Calculated properties

- cadmium bromide (CdBr3) (C2): PET-MAD-S 1.6 (machine-learned potential) (remark: doubtful: it relaxed to a cell whose proportions differ from the given one's by over 8%) volume 35.1 Å3/atom